{"formula": "gas-phase reaction Ru(chd)(CO)2 + Si(OH)2(OSiH3)2 → RuH(OSi(OH)(OSiH3)2)(chd)(CO)2", "case": "second reactant: a molecular model of a geminal silanol; surface modeled: silica; chd: 1,3-cyclohexadiene", "xc": "ωB97X-D3(BJ)", "remark": "the new group bends back onto the metal, which a surface may not allow", "internuclear distance R(H-O) of the ruptured bond in the reaction product [Å]": 2.59, "BO_Mayer(H–O) of the broken bond in the product": 0.00, "distance between the newly bonded Ru and H atoms in the product [Å]": 1.57, "Mayer bond index for the Ru-H bond formed in the product": 0.85, "distance between the newly bonded Ru and O atoms in the product [Å]": 2.07, "Mayer bond index for the Ru-O bond formed in the product": 0.48}
{"formula": "Mo3Al", "sg": "Pm-3n", "case": "Re diffusion via vacancies, on the Mo sublattice, in a pair with one Mo vacancy", "xc": "DFT-r2SCAN", "remark": "not checked against measurements; an upper bound; activation energies built on it missed their lab check", "migration barrier Em (∥ [100]) [eV]": 3.56, "upper bound on the migration barrier for three-dimensional diffusion [eV]": 3.90, "highest saddle-point energy for solute jumps, relative to the most stable solute–vacancy pair [eV]": 2.30}
{"formula": "Si2N2O", "sg": "Cmc2_1", "case": "O on the N site, total magnetization (μB): 1 for q = -2, 0 for q = -3", "xc": "HISS", "remark": "one charge is never the lowest (negative U); such values missed their lab check", "vertical absorption energy for exciting an electron from the defect at charge -3 to the conduction band [eV]": 2.71, "vertical PL energy, valence band hole captured by the defect at q = -3 [eV]": 4.72}
{"formula": "AlP", "sg": "F-43m", "case": "Mg on Al's site at the P core of the 30° Shockley partial, Burgers vector 1/6⟨112⟩, line along ⟨110⟩, glide plane (111), core structure: glide set, with its core atoms paired along the line, one defect per 15.5 Å of line", "xc": "DFT-r2SCAN", "distance between Mg and its closest neighboring atom at the core, charge -1 [Å]": 2.49, "q_Löwdin(Mg) at the dislocation core, defect charge q = -1 [e]": 1.45, "lowest-energy site to core center distance (q = -1) [Å]": 1.8, "percentage excess in Voronoi volume, in the pristine core, at its preferred site in charge state -1 [%]": 8.7}
{"formula": "association complex formed by ScH2Cl and SiH4 in the gas phase before they exchange ligands to yield ScH3 and SiH3Cl", "case": "spin multiplicity 1", "xc": "r²SCAN-D4//ωB97X-D3(BJ)", "remark": "not checked against measurements", "enthalpy relative to the separated reactants at 298 K [kJ/mol]": -40.8}
{"formula": "amorphous InGaZnO4 of low density (5.53 g/cm³)", "case": "O atom (bonded to 2 In and 1 Ga; 2.57 Å from the defect) at an O vacancy with one H 2.6 Å away (charge -1; as H on metal; the missing O was bonded to 2 In and 1 Zn; the metals nearest to the vacant site are In at 1.5 Å, In at 1.9 Å, Zn at 3.3 Å, Zn at 3.4 Å and Zn at 3.5 Å)", "xc": "HSE06 on r²SCAN geometries", "remark": "such values missed their lab check; a learned potential made the glass; the structure isn't a minimum in HSE06; metals trap two of the electrons, and in HSE06 such forms are almost never as stable as charge +1", "¹⁷O C_Q [MHz]": 5.95}
{"formula": "α-quartz GeO2", "sg": "P3121", "case": "vacancy of O next to interstitial H, charge +1, C1 symmetry, local vibrational mode: the highest of 4, mainly a stretch of O-H", "xc": "DFT-r2SCAN", "fractional contribution of the defect's hydrogen atom to the kinetic energy of the mode": 0.94, "fraction of the mode's kinetic energy on one O atom 1.00 Å from the defect H atom": 0.06, "angle between the c axis and the displacement of the defect H atom [°]": 89}
{"formula": "otherwise clean GaP(110)", "case": "reaction Cl* + H* → HCl(g) (recombinative desorption) at two bonded surface atoms (Ga-Cl and P-H), 1.25 nm² cell", "xc": "rev-vdW-DF2//r²SCAN+rVV10", "remark": "not checked against measurements", "ΔE_rxn (to separated products) [eV]": 1.44, "reaction energy to the adsorbed products, before desorption [eV]": 1.13, "energy cost of releasing the product molecule from the surface into the gas phase [eV]": 0.31}
{"formula": "α-Al2O3", "sg": "R-3c", "case": "Co atom occupying an Al lattice site, charge -2, spin 1, about C3 symmetry, nucleus: O with 4 Al at 1.81 to 2.08 Å, 4.23 Å from the atom with the most spin, mean of 3 alike", "xc": "DD-PBE0 on HSE06 geometries", "remark": "the sign means little, as η is near 1", "e²qQ/h for ¹⁷O [MHz]": 2.20}
{"formula": "clean Al(111) surface", "case": "Cl atom (bonded to Al of the surface) of the adsorbed product of the step TiCl4 → TiCl3* + Cl*, adsorbed at an areal density of 0.91/nm²", "xc": "r²SCAN+rVV10", "remark": "the product may have lower forms", "bond length between adsorbate Cl and surface Al [Å]": 2.19, "height relative to the topmost heavy atom of the surface before adsorption [Å]": 2.5}
{"formula": "short-circuited IrO2(100)/Pca2_1-Hf0.5Zr0.5O2(001)/IrO2(100) heterostructure with each electrode terminated by its O plane", "case": "8 cation planes thick, ordered alloy, rutile IrO2 strained to fit the film, abrupt single-domain model, polarization counted from cubic fluorite, with 1/2 O added for each outermost cation at its top interface, polarized toward the top interface, reached by spontaneous reversal from the opposite polarity", "xc": "RPBE on r²SCAN+rVV10 geometries", "remark": "not checked against measurements; the reference film became distorted at an interface", "shift of the top interface's electron barrier from the stoichiometric interface's (with the stoichiometric capacitor polarized the opposite way) [eV]": -0.83}
{"formula": "SiF4 adsorbed on aminated monoclinic HfO2(001), with 3.8 bridging NH2 and 3.8 bridging OH per nm²", "case": "coverage 0.95 per nm², intact", "xc": "r²SCAN+rVV10", "remark": "the surface is metastable, as it has a lower form", "substrate deformation energy E_def,sub [eV]": 0.66, "E(adsorbate in adsorbed geometry) − E(relaxed free adsorbate) [eV]": 3.02, "ΔE_int of the deformed adsorbate and slab [eV]": -4.99, "adsorption energy contribution from nonlocal vdW correlation [eV]": -0.35, "zero-point energy change upon adsorption (ΔZPE) [eV]": 0.02, "top harmonic vibrational wavenumber of the adsorbate [cm-1]": 924}
{"formula": "amorphous In-Ga-Zn oxide (In:Ga:Zn = 3:2:1)", "case": "Zn atom (bonded to 4 O at 1.96 to 2.05 Å), defect-free, quenched sample 6", "xc": "HSE06 on r²SCAN geometries", "remark": "such values missed their lab check; a learned potential made the glass", "⁶⁷Zn quadrupole coupling constant (C_Q) [MHz]": 14.3}
{"formula": "H-terminated Ge(110) except at the reaction site", "case": "reaction Si3H8(g) → Si3H7* + H* (dissociative adsorption) at two bonded surface atoms (bare Ge and bare Ge), cell cross-section 1.36 nm² parallel to the surface", "xc": "RPBE//r²SCAN+rVV10", "remark": "r2SCAN+rVV10 missed its lab check on barriers; a lower path may exist", "ΔE‡ (from the adsorbed state) [eV]": 0.88, "TS energy vs. separated reactants [eV]": 1.21, "reverse barrier [eV]": 1.89, "effective energy barrier (largest climb from any state to any later state on the path) [eV]": 1.21}
{"formula": "the second transition state in the aqueous cleavage of the Si-O bond of Si(OH)2F-OSi(OH)3 (a cluster model of SiO2) by F⁻", "case": "no further explicit waters, etchant at 1 mol/L, associative path; at this point: Si-O breaks and H transfer", "xc": "B3LYP-D4/C-PCM", "interatomic distance r(Si-O) for the bond to the departing group [Å]": 2.517, "modulus of the imaginary frequency ωi [cm-1]": 145}
{"formula": "conversion of adsorbed CH3N(CH)CH2CH(CH3)O and adsorbed oxygen into adsorbed CH3N(C)CH2CH(CH3)O and adsorbed OH on Ni(111)", "xc": "rev-vdW-DF2", "remark": "not checked against measurements", "reaction energy relative to isolated adsorbed species, without coadsorbate interactions [eV]": -0.57}
{"formula": "parallel bilayer GaSe sliding from the AbbA BccB to the AbbA CaaC configuration", "case": "under a normal load of 2 GPa, stacking sequence read from the bottom, uppercase = anion", "xc": "r²SCAN+rVV10", "remark": "not checked against measurements", "C12 component of the monolayer's 2D stiffness tensor [N/m]": 20.4}
{"formula": "Co(CH3CH(CH2)NC(CH3)NCH(CH3)CH3) adsorbed on Co/Si-terminated CoSi(100) precovered with 15.4 Si per nm²", "case": "1.56 nm² cell", "xc": "RPBE//rev-vdW-DF2", "remark": "the same calculation in rev-vdW-DF2 missed its lab check on clean surfaces; the surface itself rearranges; the layer rearranges into a higher form than its reference, and a lower one may exist; the layer is metastable; it binds differently on the clean surface", "weakening of adsorption relative to the clean surface (positive if weaker) [eV]": -1.33}
{"formula": "reaction Ni(tmeda)Cl2(g) + 8/3 SiH3CH3(g) → NiSi2(s) + tmeda(g) + 2/3 SiHCl3(g) + 4/3 C2H4(g) + 5 H2(g)", "case": "tmeda: tetramethylethylenediamine", "xc": "r²SCAN+rVV10//rev-vdW-DF2", "remark": "this method missed its lab check, putting depositions too far uphill", "ZPE-uncorrected reaction energy (electronic energies only) [eV]": 1.09, "free energy of reaction, ΔGr, at 200 °C and a partial pressure of 1 bar for each gas [eV]": -1.85, "free energy of reaction, ΔGr, at 300 °C and a partial pressure of 1 bar for each gas [eV]": -2.36, "free energy of reaction, ΔGr, at 400 °C and a partial pressure of 1 bar for each gas [eV]": -2.87}
{"formula": "Pt on Mo's site in amorphous Mo2C", "case": "mean over sites", "xc": "DFT-r2SCAN", "remark": "a learned potential made the glass", "electrons lost by Pt according to Bader charge analysis [e]": -0.89, "Bader region volume of the Pt atom [Å³]": 18.1, "magnetic moment of Pt [μB]": 0, "NN distance around Pt [Å]": 2.23}
{"formula": "Ga-doped MgZnO2 (Pmc2₁), 12.5% Ga_Mg, 2.6×10²¹ cm⁻³", "case": "ordered alloy phase, periodic dopants in the neutral charge state, undoped r2SCAN lattice vectors, spin-orbit effects omitted", "xc": "LAK on r²SCAN geometries", "remark": "not checked against measurements", "electron–dopant scattering potential (rms matrix element × cell volume) for states 0.96 Å⁻¹ apart and 1.88 eV from the band edge [eV Å³]": 54}
{"formula": "monoclinic Ga2O3", "case": "complex of a Ga vacancy defect and a F atom occupying an O lattice site, 4 O around the Ga site (mean 1.84 Å) and 3 Ga around the O site (mean 1.91 Å), M = 1 μ_B for charge -1, 0 μ_B for charge -2, charge -1 in its metastable form", "xc": "DFT-r2SCAN", "remark": "the host also self-traps holes; such energies were too low in their lab check", "vertical photoionisation energy for hole release from charge state -1 [eV]": 1.82}
{"formula": "α-quartz SiO2", "sg": "P3_221", "case": "complex of Li at an interstitial site and a Mg atom occupying a Si lattice site, lowest-energy structure taken separately for each charge", "xc": "DD-r²SCAN", "remark": "the supercell may bias an open shell's anisotropy; not checked against measurements", "biaxial strain coefficient of the formation energy, (001) plane, tensile strain positive, charge state q = 0 [meV/%]": -118, "minimum ∂E_form/∂ε over orientations, uniaxial tension along [100] with lateral relaxation, charge state 0 [meV/%]": -77, "strain sensitivity of the defect formation energy under [100] uniaxial tensile stress, signed maximum over orientations (q = 0) [meV/%]": -1}
{"formula": "intermediate in the aqueous cleavage of the Si-H bond of SiF3-H by water (helped by H3PO4)", "case": "3 further explicit waters, etchant at 1 mol/L, associative path; at this point: adduct", "xc": "B3LYP-D4/C-PCM", "interatomic distance r(Si-H) for the bond to the departing group [Å]": 1.469, "Si-O bond length (entering group) [Å]": 1.689, "∠(new ligand–central atom–leaving group) [°]": 123}